Calculated properties

Calculations on N on O's site in amorphous In-Ga-Zn oxide (In:Ga:Zn = 1:4:1) (at an O site originally bonded to Ga at 1.83 Å, Ga at 1.87 Å, Ga at 1.97 Å) with HSE06 (remark: a learned potential made the glass; not checked against measurements, and a related check on crystals missed; a single hole may be bound too weakly; one site in one model) yield a transition level below conduction band (+1/0) of 1.28 eV, a transition level below conduction band (0/-1) of 1.35 eV, a transition level above valence band (+1/0) of 1.70 eV and a transition level above valence band (0/-1) of 1.64 eV.
Calculations on the gas-phase reaction Mo(CH2CHCHCH2)3 → Mo(CH2CHCHCH2)2 + CH2CHCHCH2 with RPBE//PBE0-D3(BJ) (remark: not checked against measurements; a ground state's spin is unsure) yield a reaction enthalpy at 298 K of 78.4 kJ/mol.
With r2SCAN-D4//ωB97X-D3(BJ), we obtain for the gas-phase dissociation Zr(allyl)Cl3 → Zr(allyl)Cl2 + Cl (remark: not checked against measurements) a bond dissociation energy at 0 K of 4.42 eV.
Calculations on the first intermediate in the aqueous cleavage of the Si-F bond of Si(OH)3-F by water (helped by F⁻) (3 further explicit waters, etchant at 1 mol/L, associative path; at this point: adduct) with B3LYP-D4/C-PCM yield a Si-F distance (bond to the leaving group) of 1.722 Å.